DFT results

Crystal; Case; Functional; Remark; Enthalpy at 298 K relative to the separated reactants [kJ/mol]
gas-phase Si(CH3)4 + AlH3 ligand-exchange product complex before dissociation into SiH(CH3)3 and AlH2(CH3); spin multiplicity 1; PW6B95-D3(BJ)//ωB97X-D3(BJ); not checked against measurements; -40.4
gas-phase Al(CH3)2Cl + Al(C2H5)3 ligand-exchange product complex before dissociation into Al(C2H5)(CH3)Cl and Al(C2H5)2(CH3); spin multiplicity 1; r2SCAN-D4//ωB97X-D3(BJ); not checked against measurements; -109.3
gas-phase RhCl(CO)2 + Zn(C2H5)2 ligand-exchange product complex before dissociation into Rh(C2H5)(CO)2 and Zn(C2H5)Cl; spin multiplicity 1; PBE0-D3(BJ)//ωB97X-D3(BJ); not checked against measurements; -160.0
product complex in the IrF5 + SiH3F abstraction channel of the gas-phase IrF6 + SiH3 reaction; spin multiplicity 3; PBE0-D3(BJ)//ωB97X-D3(BJ); "not checked against measurements; strong spin-orbit coupling is left out"; -374.3